Si-I, platinum-lithium pair (Pt_Si–Li_i), defect charge -1, Cs point symmetry by PBEsol at r²SCAN's lattice (remark: the ground state's spin is unsure) -> length of the Li–Pt bond at the defect center in a supercell of 64 lattice sites with single-k-point sampling 2.448 angstrom